rock-salt MgO with 8 Ca for Mg in 16 formula units, one quasi-random cell, stress-free / DFT-LDA (remark: not checked against measurements) / energy relative to 0.5 rock-salt MgO + 0.5 rock-salt CaO 207.3 meV per formula unit
rocksalt MgO/CaO (111) superlattice, repeating sequence of 1 then 1 cation planes, unstressed cell / DFT (PBEsol) (remark: not checked against measurements) / energy relative to 0.5 rock-salt MgO + 0.5 rock-salt CaO 156.2 meV per formula unit